Calculated properties

Q: What does r2SCAN+rVV10 give for alpha-hafnium nitride bromide?
A: The shear elastic modulus is 32.9 GPa, the Young's modulus E is 79.5 GPa, the negative ratio of transverse to axial strain is 0.21, the mass per unit volume is 7.18 g/cm³, the inverse volume compressibility is 29.3 GPa and the universal elastic anisotropy index is 6.0.